We ran PBE0-D3(BJ)//ωB97X-D3(BJ) on the gas-phase dissociation TaCl4(OEt) → TaCl3(OEt) + Cl (remark: not checked against measurements) and found that its bond dissociation energy D_0 is 3.90 eV.
When the gas-phase dissociation InMe(NH2)2 → InMe(NH2) + NH2 is calculated with ωB97M-V//ωB97X-D3(BJ) (remark: not checked against measurements), the bond dissociation energy D_0 is 3.18 eV.
When the gas-phase dissociation Zn(allyl)2 → Zn(allyl) + allyl is calculated with PBE0-D3(BJ)//ωB97X-D3(BJ) (remark: not checked against measurements), the bond dissociation energy D_0 is 2.19 eV.
We ran r2SCAN-D4//ωB97X-D3(BJ) on the gas-phase dissociation SiMe2(OH)2 → SiMe(OH)2 + CH3 (remark: not checked against measurements) and found that its bond dissociation energy D_0 is 3.72 eV.
When the gas-phase dissociation Ru(allyl)(CO)3 → Ru(allyl)(CO)2 + CO is calculated with B2GP-PLYP-D3(BJ)//ωB97X-D3(BJ) (remark: not checked against measurements), the bond dissociation energy D_0 is 1.31 eV.
When Br atom loss from gaseous SiBrI to form SiI is calculated with ωB97M-V//ωB97X-D3(BJ) (remark: not checked against measurements), the bond dissociation energy D_0 is 3.62 eV.
When Cl atom loss from gaseous HfCl(NH$_3$) to form Hf(NH$_3$) is calculated with B2GP-PLYP-D3(BJ)//ωB97X-D3(BJ) (remark: not checked against measurements), the bond dissociation energy D_0 is 5.66 eV.
We ran B2GP-PLYP-D3(BJ)//ωB97X-D3(BJ) on Cl atom loss from gaseous ZnClBr to form ZnBr (remark: not checked against measurements) and found that its bond dissociation energy D_0 is 4.28 eV.
When the gas-phase dissociation GeMe3(NHtBu) → GeMe2(NHtBu) + CH3 is calculated with PBE0-D3(BJ)//ωB97X-D3(BJ) (remark: not checked against measurements), the bond dissociation energy D_0 is 3.19 eV.
We ran r2SCAN-D4//ωB97X-D3(BJ) on bond scission in a free TiCl(NH$_2$) molecule to form TiCl and NH$_2$ (remark: not checked against measurements) and found that its bond dissociation energy D_0 is 3.93 eV.
We ran ωB97M-V//ωB97X-D3(BJ) on the gas-phase dissociation RuF → Ru + F (remark: not checked against measurements; includes a large, rough spin-orbit shift; an atom's spin-orbit lowering may be too small) and found that its bond dissociation energy D_0 is 4.55 eV.
We ran ωB97M-V//ωB97X-D3(BJ) on the gas-phase dissociation MeOCH2CH2OMe → CH3OCHCH2OCH3 + H (parent molecule: 1,2-dimethoxyethane) (remark: not checked against measurements) and found that its bond dissociation energy D_0 is 3.97 eV.
When the gas-phase dissociation Sn(tBu)(NMe2)2 → Sn(tBu)(NMe2) + NMe2 is calculated with B2GP-PLYP-D3(BJ)//ωB97X-D3(BJ) (remark: not checked against measurements), the bond dissociation energy D_0 is 1.17 eV.
We ran PBE0-D3(BJ)//ωB97X-D3(BJ) on Cl atom loss from gaseous SeO$_2$Cl to form SeO$_2$ (remark: not checked against measurements) and found that its bond dissociation energy D_0 is 0.87 eV.
We ran r2SCAN-D4//ωB97X-D3(BJ) on Cl atom loss from gaseous SiH$_2$ClI to form SiH$_2$I (remark: not checked against measurements) and found that its bond dissociation energy D_0 is 4.46 eV.
When the gas-phase dissociation HfCp(NMe2) → Hf(NMe2) + Cp is calculated with PBE0-D3(BJ)//ωB97X-D3(BJ) (remark: not checked against measurements), the bond dissociation energy D_0 is 4.16 eV.
We ran B2GP-PLYP-D3(BJ)//ωB97X-D3(BJ) on I atom loss from gaseous TiI$_2$ to form TiI (remark: not checked against measurements) and found that its bond dissociation energy D_0 is 3.71 eV.
We ran B2GP-PLYP-D3(BJ)//ωB97X-D3(BJ) on the gas-phase dissociation CuCl(NMe3) → Cu(NMe3) + Cl (remark: not checked against measurements) and found that its bond dissociation energy D_0 is 5.03 eV.
We ran r2SCAN-D4//ωB97X-D3(BJ) on the gas-phase dissociation Hf(NH2)2(NMe2)2 → Hf(NH2)(NMe2)2 + NH2 (remark: not checked against measurements) and found that its bond dissociation energy D_0 is 4.36 eV.
We ran B2GP-PLYP-D3(BJ)//ωB97X-D3(BJ) on O atom loss from gaseous COI$_2$ to form CI$_2$ (remark: not checked against measurements) and found that its bond dissociation energy D_0 is 7.35 eV.
We ran B2GP-PLYP-D3(BJ)//ωB97X-D3(BJ) on the gas-phase dissociation SiH2(OSiH3) → SiH(OSiH3) + H (remark: not checked against measurements) and found that its bond dissociation energy D_0 is 2.44 eV.
We ran PBE0-D3(BJ)//ωB97X-D3(BJ) on F atom loss from gaseous IrF$_2$(NH$_2$) to form IrF(NH$_2$) (remark: not checked against measurements; a ground state's spin is unsure) and found that its bond dissociation energy D_0 is 3.77 eV.
We ran ωB97M-V//ωB97X-D3(BJ) on the gas-phase dissociation IrH(CO) → Ir(CO) + H (remark: not checked against measurements; includes a large, rough spin-orbit shift) and found that its bond dissociation energy D_0 is 2.63 eV.
We ran B2GP-PLYP-D3(BJ)//ωB97X-D3(BJ) on the gas-phase dissociation SbH2Et → SbHEt + H (remark: not checked against measurements) and found that its bond dissociation energy D_0 is 2.73 eV.